Simulation summary

Co3BeTa2 (space group R-3m, no. 166) (using the Ta2BeNb3 cell parameters) was studied in DFT (r2SCAN), where its magnetization M equals 1.24 Bohr magnetons per atom.
Within hybrid DFT (HSE06), Y2O2Te (space group I4/mmm) (at 5 GPa) is found to have a computed direct gap Eg,dir of 3.187 eV.
Na3K3Sb2AsH3 (space group R3, no. 146) was studied in DFT (r2SCAN), where its atomic volume equals 27.7 A^3/atom.
ordered InAl0.5Ga0.5Te3 (space group P1, no. 1) was studied in PET-MAD-S 1.6 (machine-learned potential), where its E_form equals -0.48 eV/atom.
InSb3STeSe4 (space group Cm, no. 8) was studied in r2SCAN+D3(BJ), where its highest Γ-point phonon frequency of the simulation cell equals 236.8 cm-1 and its E_mix (ref. InSb3STe5 and InSb3SSe5, both Cm) equals -1.821 meV/atom.
Within MVS, IrRbS2 (space group R3m, no. 160) is found to have a computed VBM–CBM gap of 2.09 eV.
Hg3ZnMg2Se3Te3 (space group Cm, no. 8) was studied in DFT-PBEsol, where its lowest zone-centre optic mode frequency (negative when imaginary) equals 25.60 cm-1.
Within DFT (r2SCAN), In3CuCo (space group P3m1, no. 156) ((11-20) in-plane biaxial strain of +3%) is found to have a lattice parameter a of 4.501 Å, a c of 5.484 Å, a density of 8.293 g/cc, a mean nearest-neighbor separation of 2.663 Å, a shortest Cu–X distance (X in the first shell) of 2.706 Å and a distance from Cu to its farthest first-shell neighbor of 3.107 Å.
Within hybrid DFT (HSE06), BiCr2AgBr8 (space group I422, no. 97) (remark: not the ground state) is found to have a computed VBM–CBM gap of 2.79 eV.
InNiPd (space group P4/nmm, no. 129) was studied in SevenNet-l3i5 (machine-learned potential), where its atomic volume equals 16.4 A^3/atom.
Ba2LiO2Br (space group R-3m) was studied in DFT (r2SCAN), where its E_form equals -2.51 eV/atom.
CuCsSe (space group Cmcm, no. 63) (under uniaxial strain of +1.2% in the [100] direction) was studied in DFT (r2SCAN), where its lattice parameter a equals 5.603 Å, its b-axis lattice constant equals 15.43 Å, its c equals 5.132 Å, its density equals 4.123 g/cc, its mean nearest-neighbor separation equals 2.729 Å and its shortest Se–X distance (X in the first shell) equals 2.268 Å.
Within DFT (LDA), Te2AsPI2 (space group Pm) is found to have a computed VBM–CBM gap of 0.88 eV.
Li2GeSeTe (space group P2_1/m, no. 11) was studied in SevenNet-0 (machine-learned potential), where its atomic volume equals 23.4 A^3/atom.
AgScO2 (space group P6_3/mmc, no. 194) (external pressure of 12 GPa) was studied in PET-OMAD-S (machine-learned potential), where its lowest zone-centre optic mode frequency (negative when imaginary) equals -37.88 cm-1.
ordered Cs0.25Rb0.25K0.5CdAs (space group C2/m, no. 12) (under uniaxial strain of +2.4% in the [001] direction) was studied in BEEF-vdW, where its atomic volume equals 34.6 A^3/atom.